Computed values

Ni<sub>4</sub>RuSi<sub>10</sub> in R-3m | GFN1-xTB (tight binding) | volume per atom 15.2 Å³ per atom
VTaCN in Pmm2, -1.5% uniaxial strain along [100] | r2SCAN meta-GGA | unit cell dimension a 2.726 Å | cell length b 2.916 Å | lattice parameter c 9.991 Å | density 10.79 g/cc | average nearest-neighbor distance 2.137 Å | shortest Ta–X distance (X in the first shell) 2.181 Å